| crystal | space group | method | result |
|---|---|---|---|
| Al₈ScCa₃ | P3m1, No. 156 | r²SCAN | imaginary part of the dielectric constant due to interband transitions at 0.5 eV 107; imaginary part of the dielectric constant due to interband transitions at 0.75 eV 56; imaginary part of the dielectric constant due to interband transitions at 1 eV 32; imaginary part of the dielectric constant due to interband transitions at 1.25 eV 22; imaginary part of the dielectric constant due to interband transitions at 1.5 eV 18; imaginary part of the dielectric constant due to interband transitions at 2 eV 21 |
| NiFr₂O₂ | I4/mmm, No. 139 | r2SCAN+U+rVV10 | effective mass of electrons in the (001) plane 17 m₀ |
| Ba3Pd3Zn | C2/m | r²SCAN | second-order elastic constant C11 43.8 GPa; second-order elastic constant C12 29.8 GPa; second-order elastic constant C13 25.9 GPa; second-order elastic constant C22 61.9 GPa; second-order elastic constant C23 24.0 GPa; second-order elastic constant C33 52.9 GPa |
| PtMgBa | P4/nmm, No. 129 | r²SCAN | hyperbolic window width 0.00 eV; ⟨ε_2^inter⟩ (800–2500 nm) 32 |
| Ba3Ti2VO9 | C2/m | r2SCAN+U | per-atom electron population of the occupied Ba(5p) states 5.9; normalized first moment of the occupied Ba 5p projected density of states about the VBM -10.89 eV; per-atom electron population of the occupied Ti(3d) states 2.0; normalized first moment of the occupied Ti 3d projected density of states about the VBM -3.81 eV; per-atom electron population of the occupied V(3d) states 3.0; normalized first moment of the occupied V 3d projected density of states about the VBM -3.28 eV |
| RbBaCO₃F | P-6m2, No. 187 | r²SCAN | per-atom electron population of the occupied Rb(4p) states 6.0; normalized first moment of the occupied Rb 4p projected density of states about the VBM -9.57 eV; per-atom electron population of the occupied Ba(5p) states 5.9; normalized first moment of the occupied Ba 5p projected density of states about the VBM -10.11 eV; per-atom electron population of the occupied C(2p) states 1.4; normalized first moment of the occupied C 2p projected density of states about the VBM -5.39 eV |
| RuMnCrSb | F-43m, No. 216 | r²SCAN | ⟨V_Bader⟩(Cr) 12.0 Å^3; ⟨V_Bader⟩(Mn) 11.8 Å^3; ⟨V_Bader⟩(Ru) 18.2 Å^3; ⟨V_Bader⟩(Sb) 19.3 Å^3 |
| Pb₂SrSb₂ | R-3m, No. 166 | r2SCAN+rVV10 | optical dielectric constant (real part, 633 nm) 23; imaginary part of the relative permittivity at 633 nm 19 |